Simulation summary

| formula | system | method | remark | result |
|---|---|---|---|---|
| 3-layer stack of InSe in AbbA CaaC AbbA stacking | site letters run upward, cations lowercase and anions uppercase, doped between two symmetric gate electrodes, Fermi statistics at 300 K, nuclei fixed | LDA | not checked against measurements; rough if the carriers fill a light pocket | Fermi level minus the valence band maximum with 3×10¹³ holes per cm² 14 meV; Fermi level minus the valence band maximum with 1×10¹³ holes per cm² 50 meV; Fermi level minus the valence band maximum with 0.3×10¹³ holes per cm² 84 meV; Fermi level minus the conduction band minimum with 0.3×10¹³ electrons per cm² 72 meV; Fermi level minus the conduction band minimum with 1×10¹³ electrons per cm² 154 meV; Fermi level minus the conduction band minimum with 3×10¹³ electrons per cm² 428 meV |
| a 3-layer stack of MoSe2 in AbA BcB AbA stacking | sites lettered from the bottom, anions in capitals, doped by two symmetric gates, carriers at 300 K, atoms held fixed | rev-vdW-DF2 with spin-orbit coupling | not checked against measurements; rough if the carriers fill a light pocket | Fermi level minus the valence band maximum with 3×10¹³ holes per cm² -63 meV; Fermi level minus the valence band maximum with 1×10¹³ holes per cm² -7 meV; Fermi level minus the valence band maximum with 0.3×10¹³ holes per cm² 33 meV; Fermi level minus the conduction band minimum with 0.3×10¹³ electrons per cm² -63 meV; Fermi level minus the conduction band minimum with 1×10¹³ electrons per cm² -29 meV; Fermi level minus the conduction band minimum with 3×10¹³ electrons per cm² 6 meV |
| parallel-stacked BN bilayer with the top-layer anions directly above the bottom-layer cations | site letters run upward, cations lowercase and anions uppercase, doped between two symmetric gate electrodes, Fermi statistics at 300 K, nuclei fixed | rev-vdW-DF2 | not checked against measurements; rough if the carriers fill a light pocket | Fermi level minus the valence band maximum with 3×10¹³ holes per cm² 2 meV; Fermi level minus the valence band maximum with 1×10¹³ holes per cm² 28 meV; Fermi level minus the valence band maximum with 0.3×10¹³ holes per cm² 56 meV |
| MoS2 monolayer covered by a parallel-oriented WS2 monolayer in AbA BcB registry | site letters run upward, anions uppercase, layers constrained to equal in-plane lattice constants, doped between two symmetric gate electrodes, Fermi statistics at 300 K, nuclei fixed | rev-vdW-DF2 with spin-orbit coupling | not checked against measurements; rough if the carriers fill a light pocket | Fermi level minus the valence band maximum with 3×10¹³ holes per cm² -67 meV; Fermi level minus the valence band maximum with 1×10¹³ holes per cm² -8 meV; Fermi level minus the valence band maximum with 0.3×10¹³ holes per cm² 32 meV; Fermi level minus the conduction band minimum with 0.3×10¹³ electrons per cm² -41 meV; Fermi level minus the conduction band minimum with 1×10¹³ electrons per cm² -13 meV; Fermi level minus the conduction band minimum with 3×10¹³ electrons per cm² 5 meV |
| 2L MoSSe (SMoSe–SeMoS, AbA BcB stacking) | site letters run upward, cations lowercase and anions uppercase, doped between two symmetric gate electrodes, Fermi statistics at 300 K, nuclei fixed | r2SCAN+rVV10 | not checked against measurements; rough if the carriers fill a light pocket | Fermi level minus the valence band maximum with 3×10¹³ holes per cm² -47 meV; Fermi level minus the valence band maximum with 1×10¹³ holes per cm² 3 meV; Fermi level minus the valence band maximum with 0.3×10¹³ holes per cm² 40 meV; Fermi level minus the conduction band minimum with 0.3×10¹³ electrons per cm² -79 meV; Fermi level minus the conduction band minimum with 1×10¹³ electrons per cm² -46 meV; Fermi level minus the conduction band minimum with 3×10¹³ electrons per cm² -13 meV |